DFT results

r2SCAN meta-GGA gives orthorhombic TiSm2O5 a vibrational frequency with the highest IR intensity of 314 cm⁻¹, an integrated intensity of the strongest infrared absorption band of 1423 km/mol, a total IR intensity of 8252 km/mol and a highest polar longitudinal optical phonon frequency of 874 cm⁻¹.